DFT results

Formula, System, Functional, Remark, Bond length Ru-H [Å], Shortest bond length Ru-Ru [Å], Longest bond length Ru-Ru [Å]
"Ru(0001), with a quarter layer of O in hcp hollows (2×2)", "surface Ru atom (bonded to H and 9 Ru; 1.2 Å below the adsorbate-free surface's top heavy atom) beside the adsorbed product of the step NH3 → NH2* + H* (NH3 dissociates at a bond to H), coverage 0.99 per nm²", r2SCAN+rVV10, the product may have lower forms, 1.89, 2.56, 2.76